Compound & Symmetry & Case & Method & Remark & Result \\
\hline
HfSiO$_4$ & I4$_1$/amd, #141 & Sb substituting for Hf, charge -2, spin 1/2, about D2d symmetry, nucleus: Sb with 4 O at 2.25 Å, part of the defect and with the most spin & HSE06 & this charge is never the stable one & C$_Q$(¹²¹Sb) 1071 MHz; electric field gradient asymmetry parameter 0.00; net spin within the atom's Voronoi cell 0.476 electrons; s contribution to the site's PAW-sphere spin magnetisation -0.004 electrons; p-projected spin magnetization within the atom's PAW sphere 0.414 electrons; d contribution to the site's PAW-sphere spin magnetisation 0.004 electrons \\
rutile SnO$_2$ & P4$_2$/mnm, #136 & complex formed by Sb substituting for Sn and Zn substituting for Sn, charge +1, spin 1, about C1 symmetry, nucleus: Sb with 6 O at 1.94 to 2.03 Å, part of the defect, 4.97 Å from the atom with the most spin & DD-PBE0 on HSE06 geometries & - & C$_Q$(¹²¹Sb) -90.8 MHz; net spin within the atom's Voronoi cell 0.000 electrons \\